Crystal  Symmetry  Functional  Volume [Å³/atom]
La5Ge3  P63/mcm  r²SCAN0  30.8